- aqueous [B(C2H3O2)2(OH)(H2O)], tetrahedral, singlet, ligand bound by 2 carboxyl O; ligand, in any protonation state: acetate: B3LYP-D4/C-PCM with no outer waters length of the shortest bond between B and a carboxyl O of the ligand 1.473 angstrom, B–O(ligand carboxyl) bond length (max.) 1.479 angstrom, B–O(hydroxo) bond length 1.399 angstrom, B–O distance to the aqua ligand 1.583 angstrom